First-principles data

Q: What does r2SCAN meta-GGA give for Li3BiBrCl5 (P1)?
A: The static permittivity is 14.8.

Q: What does r2SCAN meta-GGA give for hexagonal LiSrIBr2 (P63/mmc)?
A: The static permittivity is 11.6.

Task: estimate the r2SCAN meta-GGA result for Bi2O3 (P-421c).
Answer: static permittivity 33.7
As measured, Bi2O3 (P21/c) has a static permittivity of 18.2 (298 K, at 2 MHz).

Q: What does HSE06 hybrid DFT give for cubic LiBaF3 (Pm-3m)?
A: The static permittivity is 16.1.
Experimentally, LiBaF3 (Pm-3m) has a static permittivity of 11.71 (cubic).